## clean (100) surface of TiN, Si atom (in C3H9Si; bonded to 3 C, and to N of the surface) of the adsorbed product of the step SiMe3Cl → SiMe3* + Cl*, coverage 0.86 × 10¹⁴ cm⁻²
PBEsol ΔSCF on r²SCAN+rVV10 geometries results
remark: not checked against measurements; the product may have lower forms
core-level Si 2p3/2 binding-energy shift (relative to Si bonded to 3 C and Cl in gaseous SiMe3Cl, after adding the adsorbate-free surface's work function): -2.55 eV

## MoP [P-6m2, hexagonal], free-standing (0001) nanofilm (thickness 0.8 nm), 5 atomic layers, Mo-terminated on both sides, ordered Cl adlayer of 5.5 atoms/nm² on the top surface
PBEsol on rescaled r²SCAN geometries results
density of states at the Fermi level (per atom of the conductor): 1.05 states/(eV atom)

## gas-phase ion-pair formation e⁻ + Si(NH2)(OMe)2 → Si(OMe)2⁺ + NH2⁻ + e⁻
B2GP-PLYP-D3(BJ)//ωB97X-D3(BJ) results
remark: not checked against measurements
thermochemical threshold energy at 0 K: 10.22 eV

## ZrHfO₄ [Pc, monoclinic], Hᵢ–Hᵢ pair, polar orthorhombic phase, Hf and Zr in alternate (001) planes, charge -1, spin 1/2, about C1 symmetry, nucleus: Zr with 1 H at 2.10 Å and 7 O at 2.10 to 2.37 Å, with the most spin
HSE results
remark: hardly checked against measurements for such a metal; this charge is never the stable one; the orbital term is left out, and may be large; the isotropic part lacks core polarization
axial ⁹¹Zr hyperfine coupling b (A∥ = a + 2b): -8.41 MHz

## bare W(110), tetraisopropoxohafnium adsorbed on a full inhibitor layer of acetic acid (bound by AcOH → C2H3O2* + ½ H2; 7.4 per nm²), 1.48 nm² cell
optB88-vdW//r²SCAN+rVV10 results
remark: not checked against measurements
molecular adsorption energy (negative if bound): -1.16 eV

## polar orthorhombic (Pca21) ZrO2 with Ce on 6.25% of the cation sites, clamped to the polar phase's (001) plane at +1% biaxial strain, in its own lowest orientation, one quasi-random Zr30Ce2O64 cell
r²SCAN+rVV10 results
volume per cation site: 34.72 Å³
mean in-plane stress (positive if tensile): 2.8 GPa

## gas-phase dissociative ionization e⁻ + V(vinyl)Cl3 → V(vinyl)Cl2 + Cl⁺ + 2 e⁻
CCSD(T)//ωB97X-D3(BJ) results
remark: not checked against measurements; some of this molecule's thresholds have a large triples correction
thermochemical threshold energy at 0 K: 16.27 eV

## the transition state of the gas-phase addition RuOF4 + H2O → Ru(OH)2F4, triplet path
ωB97X-D3(BJ) results
remark: spin-contaminated
H-O distance (breaking bond): 1.32 Å
H-O Mayer bond order (breaking bond): 0.36
Ru-O distance (forming bond): 1.98 Å
Ru-O Mayer bond order (forming bond): 0.77
H-O distance (forming bond): 1.17 Å
H-O Mayer bond order (forming bond): 0.57

## amorphous multicomponent oxide with In, Ga and Zn cations in a mole ratio of 1:1:2, Zn atom (bonded to 4 O; 2.33 Å from the defect) at interstitial H (charge -1; as H on metal; nearest metals Ga at 1.6 Å, Zn at 1.9 Å, Zn at 2.3 Å, In at 3.0 Å and Zn at 3.2 Å)
r²SCAN results
remark: not checked against measurements; a learned potential made the glass; usually not the lowest form at this charge; includes a lasting rearrangement of the glass; without the cell's charged background, about 0.2 eV higher per unit of positive charge; with the core hole its sign may differ
initial-state Zn 1s binding-energy shift (relative to its element's mean in the defect-free film): 0.52 eV
initial-state Zn 1s binding-energy shift (relative to the same atom without the defect): -0.08 eV

## H₃PO₄-mediated Si–N bond cleavage in the Si(NH₂)(OH)₂-NH₂ cluster model of SiN_x in water, with 3 extra explicit water molecules and 1 M etchant, via an associative route
LC-ωPBE-D3(BJ)/SMD//B3LYP-D4 results
remark: this method missed its lab check
Gibbs energy of the reactant complex relative to the separated reactants (25 °C): -18.9 kJ/mol
Gibbs energy of the first transition state relative to the separated reactants (Si-O forms, 25 °C): 1.8 kJ/mol
Gibbs energy of the first intermediate relative to the separated reactants (adduct, 25 °C): -36.4 kJ/mol
Gibbs energy of the second transition state relative to the separated reactants (2 H transfers, 25 °C): -18.9 kJ/mol
Gibbs energy of the second intermediate relative to the separated reactants (adduct, 25 °C): -70.7 kJ/mol
Gibbs energy of the third transition state relative to the separated reactants (Si-N breaks, 25 °C): -30.4 kJ/mol

## second intermediate in the aqueous cleavage of the Si-N bond of Si(NH2)2(OH)-NHSiH3 (a cluster model of silicon nitride) by F⁻ with NH4⁺, 3 further explicit waters, etchant at 1 mol/L, its parts already together, associative path; at this point: adduct
ωB97M-V/SMD//B3LYP-D4 results
Si-N Wiberg bond order (bond to the leaving group): 0.75
intrinsic atomic orbital charge on the central Si: 1.80 e
intrinsic atomic orbital charge on the leaving N: -1.19 e
Si-F Wiberg bond order (new bond): 0.48

## alpha-Al₂O₃, point defect Feᵢ, charge +1, spin 3/2, about Ci symmetry, nucleus: Al with 6 O at 1.84 to 1.98 Å, 3.69 Å from the atom with the most spin, mean of 2 alike
PBEsol on HSE06 geometries results
remark: the isotropic part lacks core polarization
isotropic ²⁷Al hyperfine coupling a: 1.78 MHz
axial ²⁷Al hyperfine coupling b (A∥ = a + 2b): 0.45 MHz

## silanol-terminated SiO₂ (α-cristobalite, (101) face) with 4.9 single ≡Si–OH sites per nm², Cl atom (in Cl4W; bonded to W; Cl-W 2.25 Å; one of 2 alike) of the adsorbed product of the step O-H* + WCl5 → O-WCl4* + HCl, coverage 0.61 × 10¹⁴ cm⁻²
r²SCAN ΔSCF on r²SCAN+rVV10 geometries results
remark: its lab check passed, but had no case like this; the product may have lower forms; less sure, as electrons probably drifted into a level that the hole pulls down
core-level Cl 2p3/2 binding energy (from the vacuum level of the adsorbate-free surface, calibrated to one measured line): 205.63 eV

## CCH₂OH(a) → CCHOH(a) + H(a) on the Ru(0001) facet
optB88-vdW//rev-vdW-DF2 results
remark: not checked against measurements
reaction energy (each species adsorbed separately): -0.37 eV

## F at the Σ5 (001) twist grain boundary in fcc Rh, one solute atom per 0.72 nm²
r²SCAN results
remark: not checked against measurements
free-surface segregation energy from a substitutional site in bulk Rh (negative if bound) (solute left where the cleavage finds it): -3.47 eV

## ReCoB [Pnma], r2SCAN structure, axes b < a < c
r²SCAN+SOC + Boltzmann transport with a constant mean free path results
remark: the same calculation in r2SCAN missed its lab check; a component's sign depends on the scattering that is assumed; so anisotropic that a polycrystal's value can lie far from the mean
ordinary weak-field Hall coefficient at 295 K (negative if electron-like) (field along a): -0.721 ×10⁻¹⁰ m³/C
ordinary weak-field Hall coefficient at 295 K (negative if electron-like) (field along b): -5.68 ×10⁻¹⁰ m³/C
ordinary weak-field Hall coefficient at 295 K (negative if electron-like) (field along c): 1.00 ×10⁻¹⁰ m³/C
ordinary weak-field Hall coefficient at 295 K (negative if electron-like) (averaged over directions): -1.80 ×10⁻¹⁰ m³/C

## amorphous multicomponent oxide with In, Ga and Zn cations in a mole ratio of 3:1:1, Zn atom (neighbours O at 2.04, 2.08, 2.11 and 2.13 Å; H at 1.67 Å; nearest metal Zn at 2.92 Å; 1.67 Å from the defect) at interstitial H (charge -1; as H on metal; nearest metals Zn at 1.7 Å, In at 1.9 Å, In at 3.0 Å, In at 3.3 Å and Ga at 3.4 Å)
LAK on r²SCAN geometries results
remark: such values missed their lab check; a learned potential made the glass; usually not the lowest form at this charge
quadrupole coupling C_Q of ⁶⁷Zn: 19.5 MHz
field-gradient asymmetry η: 0.80

## a shorted capacitor of tetragonal (P4mm) PbTiO3 (001) between VN(001) electrodes, 17 cation planes thick, ending in PbO, rock-salt VN strained to fit the film, abrupt single-domain model
LDA on r²SCAN+rVV10 geometries results
remark: the same calculation in r2SCAN+rVV10 missed its lab check; the electrode is strained by up to 5.3%; carriers spilled into the film in r2SCAN+rVV10, so barriers and fields reflect a pinned band edge, not the interface; includes any change in the interface's bonding
change in the electron barrier on polarization switching (pointing away from the electrode minus toward it): -0.06 eV

## Au(110) substrate with a pseudomorphic Ir coating, 2 monolayers
r²SCAN+rVV10 results
remark: two layers have merged into one denser, buckled layer
work function: 5.70 eV
shortest distance from the first layer to substrate Au: 2.85 Å
Bader charge per atom of the first layer: -0.02 e
magnitude of the top layer's Hirshfeld spin moment per atom: 0.00 μB
top layer's d-band centre relative to the Fermi level: -1.92 eV

## Cl on S's site with added H near the interface of amorphous HfO2 on monolayer MoS2, 1.3 Å from interface 1 in monolayer MoS₂
HSE06+D3(BJ) results
remark: one site in one model; this method missed its lab check
isotropic Mo-95 hyperfine coupling of the atom with the most spin (charge state -1): 53.8 MHz

## amorphous In-Ga-Zn oxide (In:Ga:Zn = 5:1:6), O atom (bonded to 1 In and 3 Zn; 3.43 Å from the defect) at an O vacancy (charge 0; the missing O was bonded to 1 In, 1 Ga and 2 Zn; nearest metals Ga at 1.7 Å, In at 1.8 Å, Zn at 1.9 Å, Zn at 2.8 Å and Zn at 2.9 Å)
r²SCAN results
remark: such values missed their lab check; a learned potential made the glass; the sign means little, as η is near 1
quadrupole coupling C_Q of ¹⁷O: 3.43 MHz
field-gradient asymmetry η: 1

## the gas-phase reaction SiH3(NHEt) → SiH4 + HN=CHMe
r²SCAN-D4//PBE0-D3(BJ) results
remark: not checked against measurements
activation enthalpy at 298 K (one step): 290.4 kJ/mol

## a free-standing (101) film of 8 cation layers cut from polar orthorhombic (Pca21) ZrO2, polar axis c, bare
r²SCAN+rVV10 results
remark: not checked against measurements; includes the effect of the field from its faces' net charge; it may have no barrier to the lower form; only metastable
excess energy per surface area (mean of both faces, relative to the crystal): 2.143 J/m²
energy relative to the bulk monoclinic (P21/c) phase: 654.8 meV per cation
energy above the lowest structure found for this film: 69 meV per cation

## gaseous NbOCl3, 10 Pa in N₂ carrier gas at 100 Pa
unimolecular rate theory on ωB97M(2)//PBE0-D3(BJ) results
remark: the same calculation in ωB97M-V missed its lab check on main-group rates
log10 of an upper bound on the total one-step unimolecular decomposition rate in s⁻¹ (100 °C): -43.4
log10 of an upper bound on the total one-step unimolecular decomposition rate in s⁻¹ (200 °C): -30.9
log10 of an upper bound on the total one-step unimolecular decomposition rate in s⁻¹ (300 °C): -22.9
log10 of an upper bound on the total one-step unimolecular decomposition rate in s⁻¹ (400 °C): -17.4